We ran PET-OMat corrected by r2SCAN+rVV10, by classical dynamics on monoclinic Na₃DyCl₆ (space group C2, no. 5) (element: Na, temperature: 600, vacancies: 2) and found that its log10 of the Na tracer diffusion coefficient (or its upper bound) at 600 K with 2% Na vacancies, from MD with a DFT-corrected potential is -5.64 cm²/s, its log Na-ion conductivity (or upper bound) at 600 K with 2% Na vacancies is -0.92 log₁₀ of S/cm and its activation energy for Na diffusion with 2% Na vacancies from MD with a DFT-corrected potential is 0.41 eV.
When Na2DyCl5 (space group P21/c) (element: Na, temperature: 600, vacancies: 2) is calculated with PET-OMat corrected by r2SCAN+rVV10, by classical dynamics, the log10 of the Na tracer diffusion coefficient (or its upper bound) at 600 K with 2% Na vacancies, from MD with a DFT-corrected potential is -5.38 cm²/s, the log Na-ion conductivity (or upper bound) at 600 K with 2% Na vacancies is -0.57 log₁₀ of S/cm and the activation energy for Na diffusion with 2% Na vacancies from MD with a DFT-corrected potential is 0.34 eV.
We ran PET-MAD corrected by r2SCAN, by classical dynamics on rhombohedral KNa₃FeH₆ (space group R3̄m, no. 166) (remark: an upper limit) and found that its log10 of the Na tracer diffusion coefficient (or its upper bound) at 600 K with 2% Na vacancies, from MD with a DFT-corrected potential is -7.14 cm²/s and its log Na-ion conductivity (or upper bound) at 600 K with 2% Na vacancies is -2.36 log₁₀ of S/cm.
We ran PET-OMat corrected by r2SCAN, by classical dynamics on Na3ErCl6 (space group C2/m) (element: Na, temperature: 600, vacancies: 2) and found that its log10 of the Na tracer diffusion coefficient (or its upper bound) at 600 K with 2% Na vacancies, from MD with a DFT-corrected potential is -5.33 cm²/s and its log σ_ion (or upper bound) for Na from DFT-corrected MLIP MD at T = 600 K and 2% Na-site vacancy concentration is -0.57 S/cm.
We ran PET-MAD corrected by r2SCAN, by classical dynamics on trigonal NaBaPO₄ (space group P3m1, no. 156) (remark: an upper limit) and found that its log10 of the Na tracer diffusion coefficient (or its upper bound) at 600 K with 2% Na vacancies, from MD with a DFT-corrected potential is -7.79 cm²/s and its log Na-ion conductivity (or upper bound) at 600 K with 2% Na vacancies is -3.31 log₁₀ of S/cm.
When monoclinic NaBH₃ (space group C2/c, no. 15) (element: Na, temperature: 600, vacancies: 2) is calculated with PET-MAD corrected by r2SCAN, by classical dynamics (remark: an upper limit), the log10 of the Na tracer diffusion coefficient (or its upper bound) at 600 K with 2% Na vacancies, from MD with a DFT-corrected potential is -5.79 cm²/s and the log Na-ion conductivity (or upper bound) at 600 K with 2% Na vacancies is -1.03 log₁₀ of S/cm.
We ran PET-MAD corrected by r2SCAN, by classical dynamics on NaAlF4 (space group C2) (element: Na, temperature: 600, vacancies: 2) and found that its log10 of the Na tracer diffusion coefficient (or its upper bound) at 600 K with 2% Na vacancies, from MD with a DFT-corrected potential is -5.58 cm²/s, its log Na-ion conductivity (or upper bound) at 600 K with 2% Na vacancies is -0.58 log₁₀ of S/cm and its activation energy for Na diffusion with 2% Na vacancies from MD with a DFT-corrected potential is 0.05 eV.
We ran PET-OMat corrected by r2SCAN+rVV10, by classical dynamics on triclinic Na₂Tb₂ThCl₁₂ (space group P1, no. 1) (element: Na, temperature: 600, vacancies: 2) (remark: an upper limit) and found that its log10 of the Na tracer diffusion coefficient (or its upper bound) at 600 K with 2% Na vacancies, from MD with a DFT-corrected potential is -4.10 cm²/s and its log Na-ion conductivity (or upper bound) at 600 K with 2% Na vacancies is 0.37 log₁₀ of S/cm.